Mg2STe (I-42d) was studied in evGW0@PBEsol, where its theoretical band gap E_g equals 3.95 eV.